{"formula": "tetragonal copper mercury selenide CuHgSe2", "sg": "I-42d, No. 122", "xc": "r²SCAN+rVV10", "density [g/cm³]": 7.34, "energy above competing phases [meV/atom]": 41, "cohesive energy [eV/atom]": 2.75, "states at Fermi level [per eV per atom]": 0.67}
{"formula": "monoclinic tin telluride Sn2Te5", "sg": "C2/m, No. 12", "xc": "r²SCAN+rVV10", "density [g/cm³]": 5.93, "energy above competing phases [meV/atom]": 74, "cohesive energy [eV/atom]": 2.87}